Crystal	Space group	System	Theory	Mean outward shift of the defect site's first shell of neighbours [Å]	Largest shift of a host atom [Å]
MnNiCu2	P4/mmm	neutral Cu vacancy, 32-atom cell	DFT (PBEsol)	-0.025	0.096
Ga7Zn5La	C2	neutral Zn vacancy defect (Vac_Zn) (next to 7 Ga and 3 Zn), 26-atom cell	DFT (r2SCAN)	-0.134	0.242
SnPb3Se2Te2	P4mm	neutral antisite Sn on the Pb sublattice (Sn_Pb) (site 2 of 3), 32-atom cell	r2SCAN+rVV10	-0.039	0.078
SnAg4Ba2Ge3	P-4m2	neutral Ag vacancy defect (Vac_Ag) (site 2 of 3), 40-atom cell	DFT (r2SCAN)	0.079	0.101
Nb3Cr	Fm-3m	neutral Nb-on-Cr antisite, 32-atom cell	DFT (r2SCAN)	0.062	0.062
SrNi6P2	P4/mmm	neutral Ni-on-P antisite, 36-atom cell	DFT (r2SCAN)	-0.133	0.406
Au7GaSn2Sb2	I4/mmm	neutral Ga-on-Au antisite (10-fold site), 24-atom cell	DFT (r2SCAN)	0.013	0.597
Hg2Cd4Se3Te3	P3m1	neutral antisite Te on the Se sublattice (Te_Se) (site 1 of 3), 36-atom cell	DFT (r2SCAN)	0.131	0.149
GaIn2P2As	Pm	neutral Ga vacancy defect (Vac_Ga) (next to 1 As and 3 P), 24-atom cell	DFT (r2SCAN)	-0.076	0.305
MnRh5	P4/mmm	neutral Rh vacancy (site 2 of 3), 48-atom cell	DFT (r2SCAN)	-0.033	0.056
Zn6CdSe7	R3m	neutral Zn vacancy defect (Vac_Zn) (site 3 of 6), 42-atom cell	DFT (r2SCAN)	-0.109	0.284
bixbyite Mn2O3	Ia-3	neutral Mn vacancy defect (Vac_Mn) (site 1 of 2), 40-atom cell	DFT (r2SCAN)	0.322	0.377
Nb4Ta2As3P3	C2	neutral antisite P on the Nb sublattice (P_Nb) (site 3 of 3), 36-atom cell	DFT (r2SCAN)	-0.003	0.109
NbHfLaN3	P21/m	neutral La vacancy defect (Vac_La), 24-atom cell	DFT (r2SCAN)	0.083	0.154
ScFe4Ga4Al4	I4/mmm	neutral Fe-on-Al antisite, 26-atom cell	DFT (PBEsol)	-0.046	0.170
AlGa3N4	Pmm2	neutral antisite Ga on the Al sublattice (Ga_Al), 32-atom cell	hybrid DFT (HSE06)	0.050	0.050